- Ba2ZrTiO6 (Fm-3m, cubic), using the Pb2ZrTiO6 cell parameters: DFT-r2SCAN mean nearest-neighbor separation 2.155 Å, average distance from the Ba site to its 12 nearest neighbors 2.862 Å
- CaMgZn4As4 (P2/m, monoclinic), strained +1.5% in shear between [100] and [010]: DFT-PBEsol mean nearest-neighbor separation 2.561 Å, shortest As–neighbor distance in the first coordination shell 2.474 Å, maximum distance from As to its first-shell neighbors 2.961 Å
- Sr2HfTiO6 (I4/m), -1.5% biaxial strain in the (001) plane, other dimensions held: DFT-PBEsol mean nearest-neighbor separation 2.077 Å, shortest O–neighbor distance in the first coordination shell 1.937 Å, maximum distance from O to its first-shell neighbors 2.065 Å
- Hf3ZrSe8, 2D form, uniaxial strain ε_xx = +6%, x ∥ shortest lattice vector: DFT-PBE mean nearest-neighbor separation 2.675 Å, thickness t measured between outermost atomic centres 3.075 Å, shortest Se–neighbor distance in the first coordination shell 2.671 Å, maximum distance from Se to its first-shell neighbors 2.744 Å, in-plane strain perpendicular to the loading direction -1.236 %
- Sr2ScTaO6 (Amm2, orthorhombic), strained +3.6% in shear between [001] and [100]: DFT-PBEsol (remark: doubtful: the cell may not be fully relaxed) mean nearest-neighbor separation 2.124 Å, shortest Ta–neighbor distance in the first coordination shell 1.942 Å, maximum distance from Ta to its first-shell neighbors 2.032 Å
- Ta3Nb3C4N2 (Pm, monoclinic), +4.5% axial strain along [001] at fixed cross-section: DFT-PBE mean nearest-neighbor separation 2.149 Å, shortest Nb–neighbor distance in the first coordination shell 2.082 Å, maximum distance from Nb to its first-shell neighbors 2.249 Å
- PbSnPAs (R3m, rhombohedral), using the PbSnPSb cell parameters: PBE+D3(BJ) mean nearest-neighbor separation 2.635 Å, average distance from the As site to its 3 nearest neighbors 2.737 Å
- ZrTi3Si3Ge (Pm, monoclinic), ε_biax = +1.6% in the (001) plane, all other strains zero: DFT-PBEsol mean nearest-neighbor separation 2.552 Å, shortest Zr–neighbor distance in the first coordination shell 2.653 Å, maximum distance from Zr to its first-shell neighbors 2.940 Å
- SrZrCu4Si4 (P4mm, tetragonal), using the SrZrPd4Si4 cell parameters: DFT-PBE mean nearest-neighbor separation 2.552 Å, average distance from the Cu site to its first coordination shell 2.449 Å
- Co5N8 (F-43m, cubic), using the Co5O8 cell parameters: DFT-PBEsol mean nearest-neighbor separation 1.822 Å, average distance from the N site to its first coordination shell 1.881 Å
- VSSe, 2D form: DFT-PBE mean nearest-neighbor separation 2.386 Å, thickness t measured between outermost atomic centres 3.179 Å, a-axis lattice constant 3.257 Å, cell length b 5.672 Å, average distance from the V site to its 6 nearest neighbors 2.424 Å
- stannous fluoride (P4_2/mnm, tetragonal): DFT-PBEsol mean nearest-neighbor separation 2.366 Å, a-axis lattice constant 5.462 Å, length of lattice vector c 3.801 Å, minimum pair distance r_min around Sn sites 2.366 Å
- MoSTe, 2D form, -1% in-plane biaxial strain: DFT-PBE mean nearest-neighbor separation 2.525 Å, thickness t measured between outermost atomic centres 3.403 Å, shortest Mo–neighbor distance in the first coordination shell 2.429 Å, maximum distance from Mo to its first-shell neighbors 2.718 Å
- GaAl2InO6 (R3, rhombohedral), strained +0.75% in shear between [1-100] and [0001]: DFT-r2SCAN mean nearest-neighbor separation 1.919 Å, shortest Al–neighbor distance in the first coordination shell 1.882 Å, maximum distance from Al to its first-shell neighbors 2.012 Å
- HfWO4 (P4/mmm), +1.5% uniaxial strain along [001], other dimensions held: DFT-PBEsol mean nearest-neighbor separation 2.141 Å, shortest Hf–neighbor distance in the first coordination shell 2.185 Å, maximum distance from Hf to its first-shell neighbors 2.185 Å
- W2Se3Te (P3m1), +2% biaxial strain in the (0001) plane, other dimensions held: PBE+D3(BJ) mean nearest-neighbor separation 2.584 Å, shortest Se–neighbor distance in the first coordination shell 2.551 Å, maximum distance from Se to its first-shell neighbors 2.562 Å
- Be5ZnO6 (Cm, monoclinic), ε_biax = +2% in the (001) plane, all other strains zero: DFT-PBE mean nearest-neighbor separation 1.689 Å, shortest Be–neighbor distance in the first coordination shell 1.604 Å, maximum distance from Be to its first-shell neighbors 1.774 Å
- zirconium silicate (Pmma, orthorhombic), using the TiSiO4 cell parameters: DFT-PBE mean nearest-neighbor separation 1.670 Å, average distance from the Zr site to its 4 nearest neighbors 1.872 Å
- TiNb5 (P2/m, monoclinic), using the ZrNb5 cell parameters: DFT-PBE mean nearest-neighbor separation 2.863 Å, average distance from the Ti site to its 14 nearest neighbors 3.089 Å
- ZnSe (R3m), on the lattice of ZnS: DFT-PBEsol mean nearest-neighbor separation 2.317 Å, average distance from the Se site to its 4 nearest neighbors 2.318 Å
- B1 rubidium chloride, ε_biax = +3% in the (001) plane, all other strains zero: DFT-PBEsol mean nearest-neighbor separation 3.272 Å, shortest Rb–neighbor distance in the first coordination shell 3.272 Å, maximum distance from Rb to its first-shell neighbors 3.370 Å
- Ga2AlN3 (Cm, monoclinic), +3% axial strain along [100] at fixed cross-section: DFT-PBEsol mean nearest-neighbor separation 1.933 Å, shortest Ga–neighbor distance in the first coordination shell 1.945 Å, maximum distance from Ga to its first-shell neighbors 1.999 Å
- Cd3HgZn2Se6 (Cm, monoclinic), using the Cd3HgZn2S6 cell parameters: DFT-r2SCAN mean nearest-neighbor separation 2.432 Å, average distance from the Se site to its 4 nearest neighbors 2.492 Å
- WVN2 (P6_3/mmc, hexagonal), +3.6% axial strain along [11-20] at fixed cross-section: DFT-PBE mean nearest-neighbor separation 2.113 Å, shortest N–neighbor distance in the first coordination shell 2.083 Å, maximum distance from N to its first-shell neighbors 2.214 Å